First-principles data

We ran r2SCAN+rVV10 on monoclinic Ba8MgMn2Pd8Zn (0 0 1) (space group P2/m) and found that its surface energy is 0.3 J/m².

We ran r2SCAN+rVV10 on the (20-1) surface of OsGe2 (space group C2/m) and found that its work function is 5.0 eV.

When rhombohedral MnTiO3 (manganese titanate) (space group R3c) is calculated with hybrid DFT (HSE06), the calculated least direct gap is 3.47 eV, the density is 4.70 g/cm³ and the energy above competing phases is 39 meV/atom. In experiments on it, the density is 4.68 g/cm³ (LiNbO3 structure (MnTiO3-II)).

We ran DFT (r2SCAN) on NaCl-type ThGe and found that its mean energy of a set of vacancies is 3.58 eV.

When triclinic TiGe6NbMoF24 (space group P-1) is calculated with r2SCAN+U+rVV10, the formation energy is -2.7 eV per atom.

We ran DFT (r2SCAN) on orthorhombic Mg2Si (magnesium silicide) (space group Pnma) and found that its bulk modulus is 60 GPa. When Mg2Si (Fm-3m) is measured, the bulk modulus is 57 GPa.

We ran r2SCAN+rVV10 on HgWO4 (space group C2/c) and found that its shear modulus is 38 GPa and its Young's modulus is 101 GPa.

When monoclinic Rb5SiO4(OH) (space group C2/m) is calculated with DFT (r2SCAN), the bulk modulus is 33 GPa.

When Heusler NdAg2In is calculated with DFT (r2SCAN), the formation energy is -0.4 eV per atom.

When rhombohedral NbVC2 (10-14) (space group R-3m) is calculated with the study of adsorption in HSE06 (starting from r2SCAN's structures), the adsorption energy of H by HSE06 is 0.08 eV.

When orthorhombic TiVO4 (space group Cmmm) is calculated with DFT (r2SCAN), the density is 4.46 g/cm³, the energy above competing phases is 43 meV/atom and the cohesive energy is 6.39 eV/atom.

When monoclinic Cs2Ge2SiO7 (0 2 1) (space group C2/c) is calculated with r2SCAN+rVV10, the surface energy is 0.6 J/m².